compound & symmetry & theory & calculated band gap E$_{g}$ [eV] \\
\hline
copper vanadium oxide (CuVO$_{3}$) & No. 63 & r2SCAN+U & 0.58 \\